Computed values

Crystal  Space group  Case  expt.  Theory  Remark  Result
Ag2 Cs3 I1  P4/mmm, #123  -  -  PBEsol  -  V/N 42.7 Å3/atom
Fe6PtPd  Cm  -  -  HSE06  -  calculated band-gap energy 0.00 eV
Fe1 Ni1  Pmma, #51  -  Fe0.5Ni0.5 (alloy, Fm-3m): ordered moment 2.54 μB (single crystal, for Fe, 300 K, disordered, neutron scattering); Fe1 Ni1 (L1_0, P4/mmm): magnetic anisotropy constant 1.3 MJ/m³ (298 K)  LDA  -  density of states within about 0.2 eV of the Fermi energy 1.222 states/eV per atom; avg. Fermi velocity vF 2.219 10⁵ m/s; spin polarization near the Fermi level 19.04 %; maximum local spin moment 2.071 Bohr magnetons; magneto-crystalline anisotropy energy per atom (positive values indicate an easy axis) 0.000 meV per atom; MAE per unit volume (positive for easy-axis anisotropy) -0.002 MJ/m³
Hg5 Pb3 S7 Se1  P3m1, #156  -  -  PBEsol  -  formation energy -0.22 eV/atom
Mo1 N2 Ta3  P-3m1, #164  P-3m1 ordered phase, 25% dissimilar pairs  -  GAM  doubtful: it includes the strain energy of another functional's geometry  energy relative to the ordered P3m1 structure 0.839 meV per atom
Ge1 In4 Sb2 Te1  I-42m, #121  -  -  SG4  -  bulk elastic modulus 43 GPa
C10H16N4O4  P21/c, #14  pressurized to 2 GPa  -  PET-OMat-S+D3(BJ) (machine-learned potential)  -  lowest zone-center optical phonon frequency (negative if imaginary) -156.8 1/cm
Al2 Ta2 Ti1  P4/mbm, #127  -  -  HSE12  -  V/N 16.6 Å3/atom
K2GeI6  I4/m  -  -  TPSSh  -  calculated band-gap energy 0.84 eV
CoPd2  Immm  +1.5% biaxial strain in the (001) plane  -  r2SCAN  -  density of states within about 0.2 eV of the Fermi energy 0.611 states/eV per atom; avg. Fermi velocity vF 4.929 10⁵ m/s; spin polarization near the Fermi level -59.47 %; maximum local spin moment 2.261 Bohr magnetons; E(ε) − E(0) 5.183 meV per atom; mean in-plane stress σ∥ (positive = tensile) 3.998 GPa
antifluorite Mg2C  -  -0.75% equibiaxial strain in (001)  -  optB88-vdW  doubtful  effective mass of electrons 0.26 m_0
ordered Ti4Sn0.5Ge0.5N2O  Imm2, #44  -2.4% equibiaxial strain in (001)  -  r²SCAN+D3(BJ)  -  density of states within about 0.4 eV of the Fermi energy 0.479 states/eV per atom
Co1 Cu1 F6 Rh1  P312, #149  120° spiral magnetic order  -  HSE06  -  maximum local spin moment 2.771 Bohr magnetons; energy referenced to the solution from a parallel initial spin alignment -0.389 meV per Co atom
ordered Zr0.5Hf0.5SeTe  P2/m, #10  under uniaxial strain of +3% in the [100] direction  -  r²SCAN+rVV10+SOC  -  V/N 29.1 Å3/atom
Ga1 Hf4 S8  F-43m, #216  -  -  BLYP  -  formation energy -1.53 eV/atom
ordered TiTaTe0.25Se0.75  I4mm, #107  -  -  r²SCAN+D3(BJ)  doubtful: two programs disagree under rVV10  lattice parameter c 20.11 Å